Simulation summary

1. Ag4Au3Zn (#71): r2SCAN meta-GGA average QTAIM atomic volume of Ag 16.5 Å^3, average QTAIM atomic volume of Au 19.3 Å^3, average QTAIM atomic volume of Zn 12.8 Å^3
2. La2AlSe (Cmcm): r2SCAN+rVV10 average QTAIM atomic volume of La 25.9 Å^3, average QTAIM atomic volume of Al 31.0 Å^3, average QTAIM atomic volume of Se 34.0 Å^3
3. NpP2S6 (#84): r2SCAN+rVV10 average QTAIM atomic volume of Np 18.7 Å^3, average QTAIM atomic volume of P 10.6 Å^3, average QTAIM atomic volume of S 30.1 Å^3
4. KCeON (R3m): r2SCAN meta-GGA average QTAIM atomic volume of K 20.2 Å^3, average QTAIM atomic volume of Ce 16.8 Å^3, average QTAIM atomic volume of O 16.9 Å^3, average QTAIM atomic volume of N 17.4 Å^3
5. Ba3CaPt2O9 (#15): r2SCAN meta-GGA average QTAIM atomic volume of Ba 23.5 Å^3, average QTAIM atomic volume of Ca 10.5 Å^3, average QTAIM atomic volume of Pt 11.5 Å^3, average QTAIM atomic volume of O 13.4 Å^3
6. In3SnI5 (#14): r2SCAN+rVV10 average QTAIM atomic volume of In 29.0 Å^3, average QTAIM atomic volume of Sn 26.2 Å^3, average QTAIM atomic volume of I 44.6 Å^3
7. V3Rh4Pt (#51): r2SCAN meta-GGA average QTAIM atomic volume of V 9.8 Å^3, average QTAIM atomic volume of Rh 15.9 Å^3, average QTAIM atomic volume of Pt 16.7 Å^3
8. Ca10(PO4)6Se (#147): r2SCAN meta-GGA average QTAIM atomic volume of Ca 12.2 Å^3, average QTAIM atomic volume of P 2.7 Å^3, average QTAIM atomic volume of O 14.9 Å^3, average QTAIM atomic volume of Se 37.3 Å^3